Calculated properties

Crystal	Space group	System	Theory	Remark	Result
Li4SrCS	P-6m2	-	DFT (PBEsol)	doubtful: the gap is so narrow that the bands may be inverted	electron band mass 0.26 m_e
FeGaNV₂	No. 123	-	DFT (r2SCAN)	-	net magnetization 0.32 μB/atom
Au₆PdSn	No. 139	-	HISS+SOC	-	mean density of states in a window of roughly ±0.2 eV centred on E_F 0.218 states/eV per atom
BiHgNaSr	No. 216	-4.5% biaxial strain in the (001) plane	DFT (r2SCAN)	-	elastic strain energy 27.13 meV atom⁻¹; average in-plane stress (tensile positive) -3.252 GPa